Calculated properties

crystal & case & functional & remark & surface-normal component of the infrared intensity per cell [km/mol] \\
\hline
SiO$_{2}$(101) (α-cristobalite, 4.9 single silanols/nm²) & band of the antisymmetric deformation of CH3 bonded to O (4 modes per cell) at the reacting site after the step O-Hf(OMe)3* + H2S → O-Hf(OMe)2(SH)* + MeOH (earlier: Hf(OMe)4 monomer binds at O-H and loses OMe as MeOH), 1.6 nm² per periodic cell & PBEsol & not checked against measurements; the product may have lower forms & 8.3 \\